Simulation summary

Crystal	System	Method	Remark	Result
C2* decomposition to 2 C* over Ni$_{2}$Al$_{3}$(10-11) with Al termination	-	RPBE//rev-vdW-DF2	not checked against measurements	ΔE of reaction with adsorbates at infinite separation -1.27 eV
SiOₓ (amorphous, x = 1.75, cell formula Si$_{40}$O$_{70}$)	reaction Si-Si + HCl → Si-Cl + H-Si of one molecule with one Si-Si bond, one scissile bond of 2.35 Å chosen for a low-energy transition state, 3 O and 1 Si around the attacked Si, 3 O and 1 Si around the leaving Si at 105°, 112° and 116° to the scissile bond	r2SCAN+rVV10	this method missed its lab check on reaction energies; the glass is a bond-switching model	E(product) − E(empty glass) − E(free molecule) -0.45 eV
surface decomposition of NiI$_{2}$* to NiI* + I* on the Al termination of NiAl(100)	-	rev-vdW-DF2	this method puts whole depositions too far uphill	ΔE of reaction with adsorbates at infinite separation -0.15 eV
surface reaction SiCl$_{2}$F_ads → SiClF_ads + Cl_ads on CoSi$_{2}$(110), Co/Si termination	-	rev-vdW-DF2	not checked against measurements	ΔE of reaction with adsorbates at infinite separation 0.05 eV
reaction HI* → H* + I* on Ir(111) precovered with 2.5 Me-amd per nm²	1.61 nm² cell, Me-amd: N,N'-dimethylacetamidinate	rev-vdW-DF2	not checked against measurements	ΔE of reaction with adsorbates at infinite separation -1.71 eV
surface reaction CH$_{3}$CH$_{2}$OH* → CH$_{3}$CHOH* + H* on the (111) face of rhodium at an initial methylcyclopentadienyl (MeCp) coverage of 1.9 nm⁻²	surface cell area 1.57 nm²	RPBE//rev-vdW-DF2	not checked against measurements	ΔE of reaction with adsorbates at infinite separation 0.28 eV
splitting of Al(C₂H₅)Cl₂* into AlCl₂* + C₂H₅* on the mixed aluminum/ruthenium-terminated RuAl(110) surface	-	optB88-vdW//rev-vdW-DF2	this method puts whole depositions too far uphill	ΔE of reaction with adsorbates at infinite separation 0.20 eV
ZrCpCl3* + AlH$_{2}$* → ZrCpCl2* + AlH$_{2}$Cl* on Al-terminated D0_23-ZrAl$_{3}$(110)	-	RPBE//rev-vdW-DF2	this method puts whole depositions too far uphill	ΔE of reaction with adsorbates at infinite separation -0.85 eV
amorphous SiO2 with 4.1 OH per nm²	etch step (*O)2Si(OH)2 + H2O(g) + H2O(g) → (*O)Si(OH)3 + *OH + H2O(g) (H2O breaking the Si-O back bond, with a second H2O as the proton's relay), at a site where one Si atom starts bonded to O at 1.60, O at 1.63, O at 1.64, O at 1.64 Å, 1.45 nm² cell	HSE06-D3(BJ)//r2SCAN+rVV10	not checked against measurements; one patch of a glass that a learned potential made; one site of one small amorphous model; the surface is metastable, as it has a lower form	reaction energy at infinite separation of both reactants and products -0.14 eV; reaction energy from the separated reactants to the separated products, at the best site found -0.42 eV; energy of reaction from the isolated reactants to the adsorbed products, without desorption -0.84 eV
otherwise clean Si(001)-(2×1) surface	reaction SnH3* → SnH2* + H* (decomposition of an adsorbed fragment; the group's H moves to a surface Si atom that is three or more bonds from its site, and its Sn atom bonds to a surface Si atom that is two bonds from its site) at the two atoms of one dimer (Si-SnH3 and Si-H), 2.36 nm² surface cell	r2SCAN+rVV10	not checked against measurements; a state with two lone dangling bonds may have a lower, spin-polarized form	E$_{rxn}$ -1.21 eV
surface reaction SiH$_{3}$Cl(ads) → SiH$_{2}$Cl(ads) + H(ads) on Ni/Si-terminated NiSi(111) initially covered with PF$_{3}$ at 2.6 per nm²	surface cell area 1.16 nm²	optB88-vdW//rev-vdW-DF2	not checked against measurements; an adsorbed state may be short-lived	ΔE of reaction with adsorbates at infinite separation -1.35 eV
Si0.5Ge0.5(100)-(2×1), with one H on each dimer atom	etch step (*GeH)(*Si)2SiH + H2O2(g) → (*GeH)(*Si)SiH(OH) + *Si(OH) (H2O2 breaking the Si-Si back bond), at the Si that starts bonded to H at 1.49, Si at 2.35, Si at 2.36 and Ge at 2.46 Å, whose 2.36 Å bond breaks, 1.22 nm² cell	rev-vdW-DF2//r2SCAN+rVV10	not checked against measurements; one random arrangement of the alloy	product energy minus the sum of the isolated reactant energies -3.98 eV
the reaction CH3OH* → CH2OH* + H* on Ru(0001) precovered with 1.3 hfac per nm²	1.59 nm² cell, hfac: hexafluoroacetylacetonate	optB88-vdW//rev-vdW-DF2	not checked against measurements	ΔE of reaction with adsorbates at infinite separation -0.01 eV
the reaction CCHCH2CHCCHCH2CO* → CCHCH2CHCCHCHCO* + H* on Pt(111)	-	optB88-vdW//rev-vdW-DF2	not checked against measurements	ΔE of reaction with adsorbates at infinite separation -0.06 eV
the reaction AlCl3I* → AlCl2I* + Cl* on Al/Cu-terminated η2-CuAl(001) (axes b < c < a)	-	r2SCAN+rVV10//rev-vdW-DF2	this method puts whole depositions too far uphill	ΔE of reaction with adsorbates at infinite separation -0.21 eV
reaction chd* → cyclo[CH2CHCHCHCHCH]* + H* on Si/Ti-terminated C54-TiSi2(131) (axes a < b < c)	chd: 1,3-cyclohexadiene	r2SCAN+rVV10//rev-vdW-DF2	not checked against measurements	ΔE of reaction with adsorbates at infinite separation 0.16 eV
the reaction cyclo[CH2CH2CH2CHCH]* → cyclo[CH2CH2CHCHCH]* + H* on Si-terminated ZrSi2(021) (axes c < a < b)	-	rev-vdW-DF2	not checked against measurements	ΔE of reaction with adsorbates at infinite separation 0.05 eV
amorphous Ta3N5	reaction Ta-N + H2 → Ta-H + H-N of one molecule with one Ta-N bond, at one 2.18 Å bond picked as typical, with the attacked Ta bonded to 6 N, and the leaving N to 3 Ta at angles of 92° and 95° to the bond	r2SCAN on r2SCAN+rVV10 geometries	the same calculation in r2SCAN+rVV10 missed its lab check on reaction energies; a learned potential made the glass; other bonds change too; the search is unsure in glasses with a metal; the attacked bond doesn't fully break	E(product) − E(empty glass) − E(free molecule) 0.70 eV
cleavage of SiH$_{2}$I$_{2}$* into SiHI$_{2}$* and H* on CoSi(100) with Co/Si termination and 1.9 preadsorbed EtCp per nm²	surface cell area 1.56 nm²	rev-vdW-DF2	not checked against measurements; it may split as it lands	ΔE of reaction with adsorbates at infinite separation -0.02 eV
otherwise bare Ge(001)-(2×1) strained −3.0% in plane	reaction SiH2Cl* → SiH2* + Cl* (decomposition of an adsorbed fragment; the group's Cl moves to a surface Ge atom that is three or more bonds from its site, and its Si atom bonds to a surface Ge atom that is two bonds from its site) at the two atoms of one dimer (Ge-SiH2Cl and Ge-Cl), 2.41 nm² surface cell	rev-vdW-DF2//r2SCAN+rVV10	not checked against measurements; the reference surface relaxed to a lower form	reaction energy for forming the product at the most favourable site found 0.08 eV
hydrogenated amorphous silicon, with 10% H (modelled as H12Si108)	reaction Si-H + H2S → Si-SH + H2 of one molecule with one Si-H bond, at one 1.5 Å bond picked as typical, with the attacked Si bonded to 1 H and 3 Si, and the leaving H to 1 Si	r2SCAN+rVV10	this method missed its lab check on reaction energies; a learned potential made the glass; some cells of the glass have a lower form	energy of reaction (referenced to the free gas and pristine glass, with the byproduct desorbed to the gas phase, negative when favorable) -0.17 eV
Al(C$_{2}$H$_{5}$)$_{3}$I* → Al(C$_{2}$H$_{5}$)$_{3}$* + I* on Al/Cu-terminated θ-CuAl$_{2}$(101)	-	rev-vdW-DF2	this method puts whole depositions too far uphill	ΔE of reaction with adsorbates at infinite separation -0.41 eV
hydroxylated (-111) surface of monoclinic HfO$_{2}$, bearing 2.3 terminal and 2.3 bridging OH groups per square nanometre	reaction O-H* + WCl5 → O-WCl4* + HCl (first ligand exchange), 1.31 nm² surface cell	r2SCAN+rVV10	not checked against measurements	E$_{rxn}$ (separated products vs. separated reactants) -2.35 eV; energy of reaction from isolated reactants to adsorbed products, before any product desorbs -3.05 eV; energy of desorption of the gaseous product 0.70 eV